Computed values

crystal & space group & case & theory & remark & E_rel (reference: Cm ordering, 54% unlike pairs) [meV/atom] \\
\hline
In8P3Sb5 & Cm & Cm order with 29% unlike pairs & HSE06 & doubtful: it includes the strain energy of another functional's geometry & 8.034 \\
GaSc2YN4 & No. 1 & ordered Cm structure with 46% unlike-atom pairs & PBEsol & doubtful: it relaxed to a cell whose proportions differ from the given one's by over 8% & 20.97 \\
Cu2CaSiSe3Te & No. 38 & ordered Cm structure with 41% unlike-atom pairs & rMS-RPBEl & doubtful: it includes the strain energy of another functional's geometry & 3.540 \\